Simulation summary

| Crystal | Space group | Method | Remark | Highest zone-center phonon frequency [cm-1] |
|---|---|---|---|---|
| MgGeP2O8 | C2/m | PBEsol | without LO-TO splitting | 1221 |